{"compound": "amorphous oxide of Ga and Zn in the atomic ratio 5:1", "system": "Ga atom (bonded to 4 O; 2.42 Å from the defect) at interstitial H (charge -1; as a hydroxyl; nearest metals Ga at 2.3 Å, Ga at 2.4 Å, Ga at 2.6 Å, Zn at 2.7 Å and Ga at 3.1 Å)", "method": "r²SCAN", "remark": "such values missed their lab check; a learned potential made the glass; metals trap two of the electrons", "⁷¹Ga C_Q [MHz]": 9.1, "asymmetry parameter η of the electric field gradient tensor": 0.68}
{"compound": "Si", "system": "substitutional Sb neighboring substitutional Au, charge -1, spin 1/2, about Cs symmetry, nucleus: Si with 4 Si at 2.36 to 2.37 Å, 3.8 Å from the atom with the most spin, mean of 2 alike", "method": "HSE06", "N↑ − N↓ in the atom's Voronoi cell [electrons]": 0.042, "integrated s spin density inside the atomic PAW sphere [electrons]": 0.003, "site-projected net spin of p character (PAW sphere) [electrons]": 0.009, "atomic d spin population ρ_d (PAW sphere) [electrons]": 0.004}
{"compound": "Ti at the Σ3 (112)[1-10] symmetric tilt grain boundary (coherent twin) in bcc W", "system": "substituted for W, areal solute concentration 1.36 atoms/nm²", "method": "r²SCAN + Landauer transport", "remark": "this method missed its lab check on pure metals' clean boundaries; the solute hardly binds there; the solute's site lies off the boundary plane; the functionals differ widely on the added resistance; may not be converged", "increase in resistance-area product over the clean boundary [fΩ m²]": 0.087, "specific resistance [fΩ m²]": 1.08, "⟨R⟩, average electron reflection probability [%]": 47.6, "Landauer G/A [×10¹⁵ S/m²]": 0.4393}
{"compound": "hydroxylated monoclinic ZrO2(-111), with 4.5 bridging OH per nm²", "system": "C atom (bonded to 3 H and Al; C-Al 1.98 Å) of intact adsorbed AlMe2(OiPr), coverage 0.75 per nm²", "method": "PBEsol ΔSCF on r²SCAN+rVV10 geometries", "remark": "not checked against measurements; a bond of the surface opens", "core-level C 1s binding-energy shift (relative to C bonded to 3 H and Al in gaseous AlMe2(OiPr), 1.95 Å from its heavy neighbour) [eV]": -1.70}
{"compound": "amorphous In2O3", "system": "O atom (bonded to 4 In; 3.52 Å from the defect) at two interstitial H from a split H2 (charge 0; as one H on metal and a hydroxyl; the metals nearest to either H are In at 1.9 Å, In at 2.1 Å, In at 2.6 Å, In at 2.6 Å and In at 3.1 Å)", "method": "HSE06 on r²SCAN geometries", "remark": "such values missed their lab check; a learned potential made the glass; includes a lasting rearrangement of the glass", "¹⁷O quadrupolar coupling constant C_Q [MHz]": -3.26}
{"compound": "gaseous c-Si5H10", "system": "name: cyclopentasilane", "method": "G0W0@ωB97X-D3(BJ)//ωB97X-D3(BJ)", "electron binding energy of occupied level 7, numbered downward from the highest with degenerate levels taken together [eV]": 13.2, "electron binding energy of occupied level 8, numbered downward from the highest with degenerate levels taken together [eV]": 15.9, "electron binding energy of occupied level 9, numbered downward from the highest with degenerate levels taken together [eV]": 17.7, "electron binding energy of occupied level 10, numbered downward from the highest with degenerate levels taken together [eV]": 19.2}
{"compound": "α-cristobalite SiO2(101) slab with 4.9 single Si–OH groups per square nanometer of surface", "system": "reaction Y-O-H* + TiCl4 → Y-O-TiCl3* + HCl (next cycle's ligand exchange; following O-H* + YCp3 → O-Y(C5H5)2* + CpH and then O-Y(C5H5)2* + H2O → O-Y(C5H5)(OH)* + CpH and then O-Y(C5H5)(OH)* + H2O → O-Y(OH)2* + CpH; the grafted Y is bonded to three O and one OH of the surface), A_cell = 1.63 nm²", "method": "HSE06-D3(BJ)//r²SCAN+rVV10", "remark": "a surface group had already gained or lost an atom, unlike in the equation; the starting fragment isn't quite the equation's", "lowest unoccupied energy level of the product slab with respect to vacuum, without any gaseous by-product [eV]": -3.34}
{"compound": "a single S adatom on monolayer 1T-SnS2", "method": "rev-vdW-DF2", "remark": "the same calculation in r2SCAN+rVV10 missed its lab check on barriers", "E_a for hopping along the fast-diffusion direction [eV]": 0.629}
{"compound": "WN", "space_group": "Pm-3m", "system": "Cl trapped at a vacancy of W, Cl next to 3 W and 7 N, host N displaced off the lattice sites", "method": "r²SCAN", "remark": "not checked against measurements; the lowest interstitial has a host atom off its site, which may take a high barrier to reach; in the undisturbed crystal it would dissolve less, bind to vacancies much more strongly and perhaps move faster", "E_b of interstitial Cl to the vacancy (no ZPE, E_b > 0 for attraction) [eV]": 4.04, "E_bind(Cl_i–vacancy) incl. ZPE (attraction positive) [eV]": 4.04}
{"compound": "F diffusion in bulk fcc Cu", "method": "r²SCAN", "remark": "this method missed its lab check", "activation energy of diffusion, E_a, with any defect formation energy included [eV]": 1.11}
{"compound": "a-ZrF4", "system": "ligand transfer F* + TiCl4 → Cl* + TiFCl3, which hands Cl to a top Zr atom (originally bonded to 6 F), 1.39 nm² slab cell", "method": "HSE06-D3(BJ)//r²SCAN+rVV10", "remark": "not checked against measurements; one site of one small amorphous model", "binding energy of the reactant on the surface before reaction (negative if bound) [eV]": -0.57, "ΔE_rxn (separated reactants → separated products) [eV]": 0.04, "ΔE from separated reactants to adsorbed products, prior to desorption [eV]": -0.58, "E_des(product) [eV]": 0.62}
{"compound": "RuTi", "space_group": "Pm-3m, #221", "system": "Ti-site Ni, chemical-potential range limited by precipitation of the pure elements or by vacancies forming spontaneously, without other compounds as competing phases", "method": "PBEsol on r²SCAN geometries", "remark": "not checked against measurements", "heat of solution of bulk nickel at the Ru-rich limit [eV]": 0.70, "heat of solution of bulk nickel at the Ti-rich limit [eV]": 2.21}
{"compound": "the reaction Si2H6* → SiH3SiH2* + H* on Ni/Si-terminated NiSi(111) precovered with 1.7 CH2CHCH2 per nm²", "system": "1.16 nm² cell", "method": "optB88-vdW//rev-vdW-DF2", "remark": "the same calculation in rev-vdW-DF2 missed its lab check on clean surfaces' barriers; an adsorbed state may be short-lived; it may split as it lands", "barrier height from the adsorbed reactant to the transition state [eV]": 0.24}
{"compound": "AlN", "system": "Al-site Os, charge +2, spin 1/2, about Cs symmetry, nucleus: Al with 4 N at 1.86 to 1.95 Å, 3.24 Å from the atom with the most spin, mean of 2 alike", "method": "HSE06", "remark": "the isotropic part lacks core polarization", "²⁷Al Fermi contact coupling A_iso [MHz]": 9.24, "²⁷Al anisotropic hyperfine constant b (A∥ = a + 2b) [MHz]": 1.31}
{"compound": "MgAl2O4 spinel", "system": "Ta interstitial defect, chemical potentials referenced to the elemental phases", "method": "r²SCAN with HSE06 band edges", "remark": "a lower state may be missing; an unsure finite-size correction; not checked against measurements", "formation energy ΔE_f with the Fermi level at the center of the bandgap [eV]": 6.10, "equilibrium charge state for a mid-gap Fermi level [e]": 4}
{"compound": "Ir substituting for one Ti atom at a depth of 5.1 Å in Si/Ti-terminated Ti5Si3(0001)", "method": "RPBE on rescaled rev-vdW-DF2 geometries", "remark": "the same calculation in rev-vdW-DF2 missed its lab check on pure metals", "substitution energy of Ir for Ti relative to bulk Ir and bulk Ti [eV]": 0.39}